First-principles data

Task: estimate the r2SCAN+rVV10 with HSE06 band edges result for F-43m YNiSb(100) on P21/c La2SiO5(010).
Answer: band offset VBM(YNiSb) − VBM(La2SiO5) 3.89 eV and band offset CBM(YNiSb) − CBM(La2SiO5) -1.95 eV

Q: What does r2SCAN+rVV10 give for the interface between Cu(001) and Ta2C(01−11) (anti-CdI2 structure)?
A: The reversible work per unit area to separate the interface into two free surfaces is 3.41 J m-2, the Wad (capped at 2γ_metal) is 3.41 J m-2, the Young's contact angle is 46 degrees and the film–substrate separation is 1.99 Å.